Computed values

## CuMn2(PO4)2 in #2
HSE results
thermal-conductivity-weighted median phonon mean free path at room temperature from HSE06 BTE calculations: 38.2 nm
4-phonon scattering normalised by total scattering for heat-transporting modes at room temperature (phonon Boltzmann equation, HSE06 hybrid DFT): 7.3 %